Calculated properties

Task: estimate the r2SCAN+rVV10 result for C$_{3}$H$_{5}$LiO$_{4}$ (space group P2$_{1}$/c).
Answer: avg. Bader vol. (Li) 3.1 Å^3, avg. Bader vol. (H) 4.7 Å^3, avg. Bader vol. (C) 6.3 Å^3 and avg. Bader vol. (O) 16.9 Å^3

Q: What does DFT-r2SCAN give for Y$_{4}$Ir$_{2}$Ga (space group R$\bar{3}$m)?
A: The avg. Bader vol. (Y) is 16.4 Å^3, the avg. Bader vol. (Ir) is 36.5 Å^3 and the avg. Bader vol. (Ga) is 23.3 Å^3.

Q: What does DFT-r2SCAN give for ordered Sr$_{0.375}$Ca$_{0.625}$ (space group Cmmm)?
A: The avg. Bader vol. (Sr) is 34.8 Å^3 and the avg. Bader vol. (Ca) is 55.8 Å^3.

Task: estimate the DFT-r2SCAN result for Y$_{2}$NiPtSi$_{4}$ (space group Amm2).
Answer: avg. Bader vol. (Y) 14.9 Å^3, avg. Bader vol. (Ni) 15.3 Å^3, avg. Bader vol. (Pt) 25.1 Å^3 and avg. Bader vol. (Si) 16.6 Å^3

Task: estimate the DFT-r2SCAN result for ordered Ta$_{0.5}$Nb$_{1.5}$Ni (space group Fmm2).
Answer: avg. Bader vol. (Ta) 17.1 Å^3, avg. Bader vol. (Nb) 15.9 Å^3 and avg. Bader vol. (Ni) 14.3 Å^3

Task: estimate the DFT-r2SCAN result for Ca$_{3}$Pd$_{2}$Pt (space group P4/mmm).
Answer: avg. Bader vol. (Ca) 13.1 Å^3, avg. Bader vol. (Pd) 29.1 Å^3 and avg. Bader vol. (Pt) 30.0 Å^3

Q: What does DFT-r2SCAN give for La$_{2}$Rh$_{5}$Zn$_{12}$ (space group R$\bar{3}$m)?
A: The avg. Bader vol. (La) is 22.0 Å^3, the avg. Bader vol. (Rh) is 17.3 Å^3 and the avg. Bader vol. (Zn) is 14.9 Å^3.

Task: estimate the DFT-r2SCAN result for Rb$_{3}$GaPb$_{4}$ (space group Pmmn).
Answer: avg. Bader vol. (Rb) 33.6 Å^3, avg. Bader vol. (Ga) 29.7 Å^3 and avg. Bader vol. (Pb) 49.3 Å^3

Q: What does DFT-r2SCAN give for Zr$_{3}$Cu$_{4}$P$_{2}$ (space group P$\bar{6}$2m)?
A: The avg. Bader vol. (Zr) is 13.9 Å^3, the avg. Bader vol. (Cu) is 13.6 Å^3 and the avg. Bader vol. (P) is 19.0 Å^3.

Q: What does DFT-r2SCAN give for LaMgSn$_{2}$ (space group I$\bar{4}$2m)?
A: The avg. Bader vol. (La) is 24.6 Å^3, the avg. Bader vol. (Mg) is 9.1 Å^3 and the avg. Bader vol. (Sn) is 38.1 Å^3.

Q: What does r2SCAN+U give for CaFeSi$_{4}$O$_{10}$ (space group P4/ncc)?
A: The avg. Bader vol. (Ca) is 12.1 Å^3, the avg. Bader vol. (Fe) is 14.7 Å^3, the avg. Bader vol. (Si) is 2.7 Å^3 and the avg. Bader vol. (O) is 16.9 Å^3.

Task: estimate the DFT-r2SCAN result for La2IrAuGa (space group P21/m).
Answer: avg. Bader vol. (La) 22.9 Å^3, avg. Bader vol. (Ir) 26.1 Å^3, avg. Bader vol. (Au) 31.2 Å^3 and avg. Bader vol. (Ga) 18.1 Å^3

Task: estimate the DFT-r2SCAN result for ZrPd$_{7}$Au$_{4}$ (space group P$\bar{1}$).
Answer: avg. Bader vol. (Zr) 12.3 Å^3, avg. Bader vol. (Pd) 15.8 Å^3 and avg. Bader vol. (Au) 17.6 Å^3

Task: estimate the DFT-r2SCAN result for Ir$_{3}$In$_{2}$S$_{2}$ (space group R$\bar{3}$m).
Answer: avg. Bader vol. (Ir) 18.6 Å^3, avg. Bader vol. (In) 16.5 Å^3 and avg. Bader vol. (S) 18.8 Å^3

Task: estimate the DFT-r2SCAN result for Ca$_{2}$RuPdSn$_{4}$ (space group Amm2).
Answer: avg. Bader vol. (Ca) 14.2 Å^3, avg. Bader vol. (Ru) 23.4 Å^3, avg. Bader vol. (Pd) 23.1 Å^3 and avg. Bader vol. (Sn) 26.4 Å^3

Q: What does r2SCAN+rVV10 give for C12H6Br4 (space group C2/c)?
A: The avg. Bader vol. (C) is 10.2 Å^3, the avg. Bader vol. (H) is 6.5 Å^3 and the avg. Bader vol. (Br) is 36.9 Å^3.